DFT results

| formula | case | method | remark | result |
|---|---|---|---|---|
| Si(100)-(2×1) with H-Si-Si-H surface dimers | reaction Si-H* + Si(nPr)(OMe)3 → Si-Si(nPr)(OMe)2* + MeOH (ligand exchange on a hydrogen-ended surface), A = 1.18 nm² per surface cell | ωB97M-V//r2SCAN+rVV10 | not checked against measurements | adsorption energy before reaction (negative if bound) -0.60 eV; reaction energy after desorption of the gaseous product, relative to the separated reactants 0.53 eV; reaction energy to the adsorbed product state, referenced to the separated reactants, before desorption 0.16 eV; product desorption energy 0.38 eV |
| BCl3/Mo(321) | - | detailed balance with unit sticking on RPBE//rev-vdW-DF2 | the same calculation in rev-vdW-DF2 missed its lab check on binding energies; some starts fell apart, so it may be short-lived | log10 of the desorption rate constant in s⁻¹ at 200 °C 3.1; log10 of the desorption rate constant in s⁻¹ at 300 °C 5.3; log10 of the desorption rate constant in s⁻¹ at 400 °C 6.9 |
| Re(0001) with a terrace O coverage of 1.0 nm⁻² | etch step *ReO + *O → ReO2(g) (the Re is an adatom, and takes O from the terrace), surface area of 1.05 nm² per cell | transition-state theory on rev-vdW-DF2//r2SCAN+rVV10 | not checked against measurements; the products lie above the transition state | log10 of the barrier-crossing rate constant in s⁻¹ at 25 °C 1.9; log10 of the barrier-crossing rate constant in s⁻¹ at 250 °C 6.4; log10 of the barrier-crossing rate constant in s⁻¹ at 600 °C 8.7 |
| Ge | O–H complex (O_i–H_i), at the measured lattice, charge +1, C2 symmetry, local vibrational mode: the 3rd highest of 5 | r²SCAN | - | harmonic frequency ω 645 cm⁻¹; harmonic frequency calculated in the 64-atom host supercell with one k-point 642 cm⁻¹; harmonic vibrational frequency of the deuterated defect (H → D) 616 cm⁻¹; harmonic LVM frequency with the defect's ¹⁶O replaced by ¹⁸O 613 cm⁻¹ |
| breakdown of RuH(PF2)2(PF3)2 already adsorbed on ruthenium (0001) into RuH(PF2)(PF3)2* and PF2* | - | harmonic transition-state theory on rev-vdW-DF2 | this method missed its lab check on barriers; the saddle has no imaginary mode on a rigid slab; the path may not begin at the reactant's pose | log10 of the backward rate constant in site⁻¹ s⁻¹ at 300 °C and unit coverages 9.7 |
| amorphous SiO2 with 4.1×10¹⁴ OH/cm² | reaction O-[C4H12NSi]* + Ta(NMe2)5 → O-Ta(NMe2)4* + [C4H12NSi]NMe2 (Ta(NMe2)5 = pentakis(dimethylamido)tantalum) at a full inhibitor layer of bis(dimethylamino)dimethylsilane (bound by SiMe2(NMe2)2 + H* → SiC4H12N* + C2H7N; 2.1 per nm²), less one molecule per cell,, cell footprint 1.45 nm², gas pressure set to 10 Pa | transition-state theory on optB88-vdW//r2SCAN+rVV10 | not checked against measurements; from a constrained structure, not a true saddle; one patch of a glass that a learned potential made; the reference layer relaxed to a lower form; the slab has a lower form; with estimated vibrations | log10 of the forward rate constant from the adsorbed state (s⁻¹) at 250 °C -3.6 |
| Ga2O3 in the amorphous state | Ga atom (bonded to 5 O; to 4 O without the defect; 2.91 Å from the defect) at interstitial H (charge -1; as H on metal; nearest metals Ga at 1.5 Å, Ga at 1.9 Å, Ga at 2.9 Å, Ga at 3.2 Å and Ga at 3.3 Å) | r²SCAN | not checked against measurements; a learned potential made the glass; usually not the lowest form at this charge; without the cell's charged background, about 0.2 eV higher per unit of positive charge; with the core hole its sign may differ | initial-state Ga 1s core-level shift (CLS) from the mean Ga binding energy in the defect-free film 0.14 eV; initial-state chemical shift of the Ga 1s XPS binding energy from the same atom's defect-free value -0.10 eV |
| the reaction SiBrN(CH3)2* → N(CH3)2* + SiBr* on Si-terminated TiSi(210) (axes b < c < a) | - | harmonic transition-state theory on r2SCAN+rVV10//rev-vdW-DF2 | the same calculation in rev-vdW-DF2 missed its lab check on barriers | log10(kf/s⁻¹) at 200 °C 2.7; log10(kf/s⁻¹) at 300 °C 4.7; log10(kf/s⁻¹) at 400 °C 6.0; log10 of the backward rate constant in site⁻¹ s⁻¹ at 300 °C and unit coverages 9.7 |
| amorphous InGaZnO4 (cooled at 270 K/ps) | O atom (neighbours Zn at 1.98 Å (which has 4 O), In at 2.04 Å (5 O), Zn at 2.10 Å (4 O), Zn at 2.11 Å (4 O); 2.33 Å from the defect) at interstitial H (charge 0; as H on metal; nearest metals Zn at 1.7 Å, Ga at 2.4 Å, Zn at 2.5 Å, Ga at 2.8 Å and In at 3.0 Å) | LAK on r2SCAN geometries | a learned potential made the glass; the structure isn't a minimum in HSE06; this form is never the stable one in HSE06 | l = 0 component of the spin population in the atom's PAW augmentation sphere 0.006 electrons; on-site p spin magnetisation within the PAW radius 0.127 electrons |
| isolated Zn⁰–As⁰ atom pair | b = 0 trajectory on the lowest electronic state found, as a function of relative translational energy | scalar-relativistic ωB97M-V | not checked against measurements | classical turning point at 1000 eV 0.575 Å; classical turning point at 3000 eV 0.4003 Å |
| monoclinic HfO2 | Sn on the Hf site, M_tot = 1 μ_B at q = +1, M_tot = 0 μ_B at q = 0 | HISS | - | ΔQ (+1/0) 3.46 amu^½ Å; largest atom displacement on changing charge state, +1/0 0.17 Å |
| gas-phase dissociative ionization e⁻ + PhCOOH → Ph⁺ + HOCO + 2 e⁻ | parent molecule: benzoic acid | r2SCAN-D4//ωB97X-D3(BJ) | - | thermochemical onset at 0 K 12.59 eV |